crystal; symmetry; case; functional; remark; result
IrPt₈; I4/mmm, No. 139; (001) surface, 3.9 Å film; HSE; doubtful: it includes the strain energy of another functional's geometry; E_surf 2.0 J/m^2
La₂Mn₂Rh₃B₄; Fmmm, No. 69; -; MACE-MPA-0 (machine-learned potential); -; formation energy per atom -0.5 eV/atom
Ta₂NbAl₉; I4/mmm, No. 139; Fe-on-Al substitution (site 4 of 4), 1 in 36; r²SCAN+rVV10; doubtful: it includes the strain energy of another functional's geometry; ΔE_sub 1.1 eV
BaAu2GeTe4; I222; (010) surface, 4.0 Å film; PBEsol+D3(BJ); -; CBM depth below vacuum 3.6 eV
K₄H₃F; I4/mmm, No. 139; neutral missing F atom, 32-atom cell; r²SCAN; -; "total spin moment per cell 1 μ_B; maximum site-projected spin moment 0.017 μ_B"
Sc2In3Ga3N8; Cm; neutral In-on-Ga antisite (site 2 of 3), 32-atom cell, from the pure elements; vdW-DF3-opt2; doubtful: it includes the strain energy of another functional's geometry; formation enthalpy 1.1 eV
YGa₆AlN₈; P4̄2m, No. 111; neutral Al self-interstitial, 32-atom cell, from the pure elements; vdW-DF-cx; doubtful: it includes the strain energy of another functional's geometry; formation enthalpy 4.3 eV
Sr₂Cu₂SSeF₂; P4mm, No. 99; neutral antisite Cu on the Se sublattice, 32-atom cell, from the pure elements; GGA-PBEsol; doubtful; formation enthalpy 3.8 eV
TiAu₂Zn₂; Cmcm, No. 63; -; HSE; doubtful: it includes the strain energy of another functional's geometry; formation energy per atom -0.3 eV/atom
WMoC; P3̄m1, No. 164; neutral missing C atom, 24-atom cell; vdW-DF2; -; near-Fermi-level density of states (DOS, window half-width ≈ 0.4 eV) 0.546 states/eV per atom
ZrSnGeSiO₈; P1, No. 1; -; GGA-PBEsol; -; average distance from Zr to its 4 nearest neighbors 1.945 angstrom
Mg₂La₂Sb₂N; I4/mmm, No. 139; (100) surface, 9.1 Å film; GGA-PBEsol; -; workfunction 3.3 eV
NbGaF₆; Fm3̄m, No. 225; (001) surface, 13.4 Å film; DFT-LDA; -; ionization potential 7.6 eV
MgZrPd₂; Fm3̄m, No. 225; (110) surface, 11.4 Å film; r²SCAN+D3(BJ)-ATM; -; E_surf 1.6 J/m^2
CrB-type ScGa; -; -; r²SCAN+SOC; -; "near-Fermi-level density of states (DOS, window half-width ≈ 0.2 eV) 0.770 states/eV per atom; mean Fermi velocity ⟨v_F⟩ 3.224 10⁵ m/s"
InAl2PAs2; P3m1; Si substituting for Al (site 4 of 4), 1 in 16; r²SCAN; doubtful: the moment doesn't fit the electron count, so bands are partly filled on this k-mesh; "total spin moment per cell 0.556 μ_B; maximum site-projected spin moment 0.103 μ_B"